Computed values

BaPt2InGa (P4/nmm); r²SCAN; DOS at EF with SOC: 0.50 per eV per atom